First-principles data

Compound & Space group & System & Functional & Remark & Average outward relaxation of the first-neighbor shell around the defect [Å] & Maximum host-atom displacement [Å] \\
\hline
KNi2Se2 & I4/mmm & neutral Ni vacancy, 25-atom cell & r2SCAN meta-GGA & - & 0.032 & 0.066 \\
In2GaAsSb2 & Pmn21 & neutral In vacancy (next to 3 As and 1 Sb), 24-atom cell & DFT (PBEsol) & - & -0.387 & 0.736 \\
germanium(IV) nitride & I$\bar{4}$3d, cubic & neutral germanium-site vacancy (VGe), supercell size: 28 atoms & DFT (PBE) & - & 0.028 & 0.101 \\
In$_{2}$GaP$_{2}$As & P3m1, trigonal & neutral antisite indium on the arsenic sublattice (InAs), supercell size: 24 atoms & r2SCAN meta-GGA & - & 0.118 & 0.205 \\
TaSiC2 & R3m & neutral C vacancy (next to 3 Si and 1 Ta), 28-atom cell & r2SCAN meta-GGA & - & -0.080 & 0.374 \\
VMn & Pm-3m & neutral V vacancy, 32-atom cell & DFT-LDA & - & 0.008 & 0.069 \\
In2AlP3 & P3m1 & neutral Al vacancy, 24-atom cell & DFT (PBE) & - & 0.078 & 0.338 \\
Mg$_{2}$Mn$_{2}$N & P4/mmm, tetragonal & neutral magnesium-site vacancy (VMg), supercell size: 30 atoms & DFT (PBE) & not the ground state; doubtful & -0.200 & 0.441 \\
Ta$_{2}$V & I4/mmm, tetragonal & neutral tantalum-site vacancy ($\mathrm{v_{Ta}}$), supercell size: 27 atoms & DFT (PBEsol) & - & 0.004 & 0.148 \\
SnSSe & P3m1, trigonal & neutral sulfur-site vacancy (VS) (site 2 of 4), supercell size: 36 atoms & PBE+D3(BJ) & - & 0.058 & 0.630 \\
ordered Ta$_{0.2}$Nb$_{0.8}$N & P$\bar{6}$m2, hexagonal & neutral nitrogen-site vacancy (VN) (site 2 of 3), supercell size: 40 atoms & r2SCAN meta-GGA & - & 0.015 & 0.025 \\
CaNi$_{2}$P$_{2}$ & I4/mmm, tetragonal & neutral antisite calcium on the nickel sublattice (CaNi), supercell size: 25 atoms & DFT (PBEsol) & - & 0.251 & 0.254 \\
Li$_{2}$RhGa & I$\bar{4}$m2, tetragonal & neutral antisite rhodium on the gallium sublattice (RhGa), -3% biaxial strain in the (001) plane, 32-atom supercell & DFT (PBEsol) & - & -0.010 & 0.048 \\
WMoSeTe$_{3}$ & P3m1, trigonal & neutral antisite selenium on the tungsten sublattice (SeW), supercell size: 24 atoms & rev-vdW-DF2 & - & 0.275 & 0.487 \\
YScInN$_{3}$ & P3m1, trigonal & neutral yttrium-site vacancy (VY), supercell size: 24 atoms & DFT (PBEsol) & - & 0.138 & 0.164 \\
HfZrTiSe$_{6}$ & P3m1, trigonal & neutral hafnium-site vacancy (VHf), supercell size: 36 atoms & PBE+D3(BJ) & - & -0.038 & 0.071 \\
wurtzite GaP & P63mc & neutral Ga vacancy, 36-atom cell & DFT (PBE) & - & -0.102 & 0.129 \\
ordered W$_{0.5}$Mo$_{0.5}$O$_{3}$ & P4mm, tetragonal & neutral tungsten-site vacancy (VW), supercell size: 32 atoms & DFT (PBE) & - & 0.005 & 0.294 \\
PtPdSi & I$\bar{4}$m2, tetragonal & neutral antisite platinum on the silicon sublattice (PtSi), supercell size: 24 atoms & DFT (PBEsol) & - & 0.120 & 0.128 \\
CsRbO & I-4m2 & neutral Cs vacancy, under -0.5% of biaxial strain in the (001) plane, 24-atom cell & DFT (PBEsol) & - & 0.093 & 0.389 \\
Ti$_{2}$CuAl & P4/mmm, tetragonal & neutral antisite titanium on the aluminum sublattice (TiAl), supercell size: 32 atoms & DFT (PBEsol) & - & 0.030 & 0.071 \\
K3NaCr2O8 & P-3m1 & neutral Cr vacancy, 28-atom cell & DFT (PBE) & - & -0.342 & 0.567 \\
ordered In$_{0.5}$Ga$_{0.5}$Sb & P$\bar{4}$m2, tetragonal & neutral antimony-site vacancy (VSb) (next to 4 In), supercell size: 24 atoms & DFT (PBE) & - & -0.217 & 1.185 \\
ordered Ge$_{0.25}$Si$_{0.75}$ & R3m, rhombohedral & neutral germanium-site vacancy (VGe), biaxial ε$_{∥}$ = +1.5% in (0001) ({111} in cubic indices), 28 atoms/cell & DFT (PBE) & - & -0.198 & 0.238 \\